{"formula": "Ge in place of Al at the 180° domain wall on (11-20) in wurtzite AlN", "case": "the armchair inversion boundary, charge +1, one defect per 107 Å² of wall, wall moving held flat", "xc": "r²SCAN on r²SCAN+rVV10 geometries", "remark": "not checked against measurements; uncorrected for its images' field, which can attract the wall", "energy barrier for the domain wall to step through the defect in the easier direction [eV]": 2.273, "migration barrier for the domain-wall step through the defect, harder direction [eV]": 2.273, "maximum cumulative energy rise as the domain wall passes the defect, easier direction [eV]": 2.354, "overall barrier to wall passage through the defect, higher-barrier direction [eV]": 2.355}
{"formula": "substitutional K_Ba at the 180° domain boundary on (100) in tetragonal BaTiO₃", "case": "with a and b clamped to SrTiO3, charge -1, defect at (0, 0, 0) of the non-polar parent's cell, one defect per 65 Å² of wall, wall moving held flat", "xc": "HSE06 on r²SCAN+rVV10 geometries", "remark": "not checked against measurements; uncorrected for its images' field, which can attract the wall; may not be converged with the cell's length", "energy barrier for the domain wall to step through the defect in the easier direction [eV]": 0.467, "migration barrier for the domain-wall step through the defect, harder direction [eV]": 0.471, "maximum cumulative energy rise as the domain wall passes the defect, easier direction [eV]": 0.471, "overall barrier to wall passage through the defect, higher-barrier direction [eV]": 0.471}
{"formula": "(Al_Hf, V_O) defect pair at the 180° domain wall parallel to (010) in the polar orthorhombic Pca2₁ phase of HfO₂", "case": "with the tetragonal pattern reversed and the polar layers in register, which is locally Pbca, charge +1, defect at (0, 0, 0) and (0.25, -0.25, 0.25) of the non-polar parent's cell, 3-fold O site, one defect per 53 Å² of wall, wall moving with oxygen staying in its cation tetrahedron", "xc": "PBEsol on r²SCAN+rVV10 geometries", "remark": "not checked against measurements; the top may be too high, as the path runs back on itself; uncorrected for its images' field, which can attract the wall", "energy barrier for the domain wall to step through the defect in the easier direction [eV]": 1.085, "migration barrier for the domain-wall step through the defect, harder direction [eV]": 1.269, "maximum cumulative energy rise as the domain wall passes the defect, easier direction [eV]": 1.937, "overall barrier to wall passage through the defect, higher-barrier direction [eV]": 2.208}
{"formula": "silicon substituting for aluminum at the 180-degree domain wall on (112̄0) in wurtzite AlN", "case": "the armchair inversion boundary, charge +1, one defect per 107 Å² of wall, wall moving held flat", "xc": "r²SCAN on r²SCAN+rVV10 geometries", "remark": "not checked against measurements; uncorrected for its images' field, which can attract the wall", "energy barrier for the domain wall to step through the defect in the easier direction [eV]": 2.638, "migration barrier for the domain-wall step through the defect, harder direction [eV]": 2.638, "maximum cumulative energy rise as the domain wall passes the defect, easier direction [eV]": 2.639, "overall barrier to wall passage through the defect, higher-barrier direction [eV]": 2.639}